Calculated properties

When a neutral O vacancy in Nb5O16Ru3 (P-421m) is calculated with r²SCAN, the change of the net moment by a vacancy is 0.26 μB.

When a neutral N vacancy in Li23N23Zr12 (R3) is calculated with r²SCAN, the change of the net moment by a vacancy is 0.00 μB.

When a neutral Pt vacancy in Pt7Sc (Fm-3m) is calculated with GGA-PBEsol, the change of the net moment by a vacancy is 0.00 μB.

We ran GGA-PBEsol on a neutral Co vacancy in Al32Co15Zr12 (P4/mmm) and found that its change of the net moment by a vacancy is 0.00 μB.

We ran r2SCAN+rVV10 on a neutral Sb vacancy in As2OsPt2Sb2Te2 (Pca21) and found that its change of the net moment by a vacancy is 0.91 μB.

When a neutral O vacancy in Ac2O7Sn2 (Fd-3m) is calculated with r²SCAN, the change of the net moment by a vacancy is 0.00 μB.

We ran r²SCAN on a neutral O vacancy in RbRu2O6 (Fd-3m) and found that its change of the net moment by a vacancy is 0.00 μB.

We ran r²SCAN on a neutral Cd vacancy in Cd5Hg5S8Te2 (P21) and found that its change of the net moment by a vacancy is 0.00 μB.

We ran r2SCAN+rVV10 on a neutral W vacancy in RuSe4W2 (P-1) and found that its change of the net moment by a vacancy is 0.00 μB.

When a neutral O vacancy in BaHfNbO6Sr (F-43m) is calculated with r²SCAN, the change of the net moment by a vacancy is 0.48 μB.

We ran r²SCAN on a neutral Nd vacancy in CaNd2Os3Si9 (I4mm) (remark: 4f moments left out) and found that its change of the net moment by a vacancy is 0.00 μB.

We ran r2SCAN+rVV10 on a neutral Ag vacancy in Na4AgCl6 (Cc) and found that its change of the net moment by a vacancy is 1 μB.